1. Ag1 Pd1 (space group P-6m2), neutral Ag antisite on the Pd site, Pd-rich limit, 36-atom supercell: r²SCAN formation energy 0.14 eV
2. ordered Cd0.5Hg0.5Se (space group I-42d), neutral vacancy on the Cd sublattice, vs. pure elements, 32 atoms/cell: MS1 (remark: doubtful: it includes the strain energy of another functional's geometry) formation energy 2.97 eV
3. Al2 Sc9 Zr1 (space group P4/mmm), neutral Zr antisite on the Sc site (site 3 of 4), vs. pure elements, 24 atoms/cell: PET-OMat-S (machine-learned potential) formation energy 0.05 eV
4. Pd6B (space group C2/c), neutral B vacancy, 42-atom cell, B-rich: PET-OMAD-S (machine-learned potential) formation energy 1.69 eV
5. Co1 Ru1 Sc4 (space group I422), neutral Sc antisite on the Co site, vs. pure elements, 24 atoms/cell: SevenNet-0 (machine-learned potential) formation energy 0.96 eV
6. C1 Mg1 Ni1 Rh2 (space group P4/mmm), neutral vacancy on the Rh sublattice, vs. pure elements, 30 atoms/cell: SevenNet-0 (machine-learned potential) formation energy 0.97 eV
7. C1 Si13 (space group Imm2), neutral vacancy on the Si sublattice (site 4 of 7), C-rich limit, 28-atom supercell: GGA-PBEsol (remark: doubtful) formation energy 3.08 eV
8. Fe1 Ga1 Mo1 (space group P-62m), neutral vacancy on the Fe sublattice (next to 2 Fe, 6 Ga and 3 Mo), vs. pure elements, 27 atoms/cell: PET-OMat-S (machine-learned potential) formation energy 0.75 eV
9. C3 Ge1 Si1 (space group Cm), neutral Si antisite on the Ge site (4-fold site), vs. pure elements, 30 atoms/cell: HSE (remark: doubtful: it includes the strain energy of another functional's geometry) formation energy -0.91 eV
10. In7 P6 Sb1 (space group P1), neutral native Sb interstitial, vs. pure elements, 28 atoms/cell: HSE (remark: doubtful: it includes the strain energy of another functional's geometry) formation energy 3.63 eV
11. Mn1 Ni2 Pd1 (space group P4/mmm), neutral interstitial C, vs. pure elements, 32 atoms/cell: PET-OMat-S (machine-learned potential) formation energy 0.40 eV
12. C1 Ge5 Si2 (space group Pm), neutral interstitial F, vs. pure elements, 32 atoms/cell: r²SCAN formation energy -1.84 eV